First-principles data

r2SCAN+rVV10 gives MgGaAlSe$_4$ (I$\bar{4}$, #82) a rigidity modulus of 21.6 GPa, an E of 55.1 GPa, a Poisson ratio of 0.27, a volumetric mass density of 4.13 g/cm³, a bulk modulus under hydrostatic loading of 40.5 GPa and a universal anisotropy factor A$_U$ of 1.3.

r2SCAN+rVV10 predicts that Y$_4$BiPSe$_2$ (P2/m, #10) has a C46 of 22.7 GPa.